Computed values

## shorted metal-ferroelectric-metal structure of Pca2_1 Hf$_{0.5}$Zr$_{0.5}$O$_{2}$(001) with Ti-terminated TiN(111) as top and bottom electrodes, 8 cation planes thick, ordered alloy, rock-salt TiN strained to fit the film, abrupt single-domain model, polarization counted from cubic fluorite, with Nb in place of all the outermost cations and 1/2 O added for each outermost cation at its top interface, polarized toward the top interface
RPBE on r²SCAN+rVV10 geometries results
remark: not checked against measurements
out-of-plane E-field in the film (negative if depolarizing): 1.9 MV/cm

## HCl-dosed β-Si$_{3}$N$_{4}$(10$\bar{1}$0) with 4.5 nm⁻² NH$_{2}$ and 4.5 nm⁻² NH, at HCl coverage 0.8 nm⁻², 1.32 nm² surface cell
rev-vdW-DF2//r²SCAN+rVV10 results
modification-induced vacuum level shift, measured against the potential deep inside the slab: 0.40 eV

## diamond (carbon), Vac$_{\mathrm{C}}$–Vac$_{\mathrm{C}}$ pair, charge -1, spin 1/2, about Cs symmetry, nucleus: C with 4 C at 1.54 to 1.55 Å, 2.46 Å from the atom with the most spin, mean of 2 alike
HSE06 hybrid DFT results
remark: may be spin-contaminated
carbon-13 contact hyperfine coupling: 26.6 MHz
axial component b of the carbon-13 hyperfine tensor (A∥ = a + 2b): 3.41 MHz
spin-up minus spin-down electron count in the atom's Voronoi cell: 0.026 electrons
local s-channel spin population (PAW-sphere projection): 0.004 electrons
PAW-sphere p spin population of the atom: 0.016 electrons

## titanium carbide (TiC) in No. 225, F$_{\mathrm{i}}$, ground-state site, kick-out geometry with F on the C site, F neighbors: 6 Ti and 1 C, matrix C shifted off-lattice, F source: HF, by-product: H$_{2}$
PBEsol on rescaled r²SCAN geometries results
remark: not checked against measurements
energy of solution ΔE$_{sol}$ (ZPE not included): 1.99 eV
solution energy including r2SCAN zero-point energy: 1.94 eV

## freestanding anatase-phase (I41/amd) TiO$_{2}$ nanosheet with (101) faces and 6 cation layers, La,F co-doped 2×1 cell, 1 La on Ti and 1 F on O per 39 Å² cell, bare, dopants in the second cation layer
r²SCAN+rVV10 results
remark: not checked against measurements
closest La···F contact distance: 2.31 angstrom
mean change of the bond vectors well away from the dopants: 0.02 angstrom

## GeH$_{4}$ adsorbate on the clean (100) surface of copper, coverage 0.99 per nm², reacted: split into GeH3 (on Cu) and H (on Cu), 1 Ge-H bond opened
r²SCAN+rVV10 results
remark: this method missed its lab check
adsorption energy with surface reaction, referenced to the gas-phase molecule (exothermic negative): -1.52 eV

## amorphous phase of In-Ga-Zn-O with 5:1:6 cation stoichiometry, In atom (bonded to 5 O; 2.74 Å from the defect) at an O vacancy holding two H (charge 0; as one H on metal and a hydroxyl; the missing O was bonded to 2 In and 1 Ga; nearest metals Ga at 1.9 Å, In at 2.3 Å, In at 2.5 Å, Zn at 3.2 Å and Zn at 3.8 Å)
LAK on r²SCAN geometries results
remark: such values missed their lab check, which had only other elements; a learned potential made the glass; it may ionize in a larger cell
¹¹⁵In NMR quadrupolar coupling parameter C_Q: 185 MHz

## reaction Al(CH3CH(CH2)CH3)(acac)* → Al(acac)* + CH3CH(CH2)CH3* on Al/Cu-terminated η2-CuAl(001) (axes b < c < a), acac: acetylacetonate
rev-vdW-DF2 results
remark: this method missed its lab check; the barrier may be too low, as DFT didn't follow the whole path; a much lower path may exist
forward activation barrier from the adsorbed reactant: 1.78 eV

## product complex of the gas-phase ligand exchange MoOF4 + Al(N(CH3)2)3 → MoO(N(CH3)2)F3 + Al(N(CH3)2)2F, multiplicity: singlet
ωB97X-D3(BJ) results
entropy relative to the separated reactants at 298 K and 1 bar: -197.0 J/(mol K)
d(Mo–N) of the additional bond between the reactants: 2.32 angstrom
MBO(Mo–N) for the additional bond between reactants 1 and 2: 0.47
Σq_Hirshfeld (atoms of reactant 1): -0.13 e

## interstitial H in amorphous In-Sn-O with an In/Sn atomic ratio of 9/1
HSE06 hybrid DFT results
remark: a learned potential made the glass; not checked against measurements; the RPA puts such levels lower in energy
SD over sites of the (+1/-1) CTL (hydridic H only at q = -1): 0.18 eV

## bare amorphous InGaZnO$_{4}$ plus 12.0 HCl/nm², recoil ejection of Ga(OH2) from the surface, centre-of-mass kick of 20.41 eV on Ga(OH$_{2}$) along the outward normal, anchored by 4 Ga-O bonds, Ga 6.90 Å under the highest atom, 1.16 nm² cell, 0 K, one trajectory, fragment defined as the kicked atoms plus attached ligands, excluding any that came off
r²SCAN molecular dynamics results
remark: may be off, as the trajectory didn't conserve energy well; a learned potential made the glass
total on-site magnetic moment of the departing fragment's atoms at 194.66 fs: 0.00 μB
total on-site magnetic moment of the departing fragment's atoms at 209.63 fs: 0.00 μB
total on-site magnetic moment of the departing fragment's atoms at 227.03 fs: 0.00 μB
total on-site magnetic moment of the departing fragment's atoms at 244.05 fs: 0.00 μB
total on-site magnetic moment of the departing fragment's atoms at 261.06 fs: 0.00 μB

## interstitial O in amorphous Ga-Zn-O with an Ga/Zn atomic ratio of 1/2, averaged over sites
HSE06 (relaxed in HSE06) results
remark: a learned potential made the glass; not checked against measurements, and a related check on crystals missed; the RPA puts such levels lower in energy
(2-/0) charge transition level below the CBM: 1.35 eV